First-principles data

With r2SCAN meta-GGA, we obtain for L12 TaAl3 a net spin moment of 0.0 μ_B/atom.
Calculations on Ac2Pd2Pb (#127) with r2SCAN meta-GGA yield a net spin moment of 0.0 μ_B/atom.
Calculations on Mg (#10) with r2SCAN+rVV10 yield a net spin moment of 0.0 μ_B/atom.
With r2SCAN+U, we obtain for Ba2ThN2 (#166) a net spin moment of 0.0 μ_B/atom.
With r2SCAN+rVV10, we obtain for Na3Zn2AuO3 (P-62m) a net spin moment of 0.0 μ_B/atom.
With r2SCAN+rVV10, we obtain for matlockite-type BiOBr a net spin moment of 0.0 μ_B/atom.
Calculations on Ag3Ge5As6 (#82) with r2SCAN meta-GGA yield a net spin moment of 0.0 μ_B/atom.
With r2SCAN meta-GGA, we obtain for Ba2RhH6 (I4/mmm) a net spin moment of 0.0 μ_B/atom.
Calculations on Hf3In2N2 (#166) with r2SCAN meta-GGA yield a net spin moment of 0.0 μ_B/atom.
Calculations on LiTi3CN3 (#221) with r2SCAN meta-GGA yield a net spin moment of 0.0 μ_B/atom.
With r2SCAN meta-GGA, we obtain for MgZr3N4 (#139) a net spin moment of 0.0 μ_B/atom.
Calculations on ThB2O5 (#15) with r2SCAN0 yield a net spin moment of 0.0 μ_B/atom.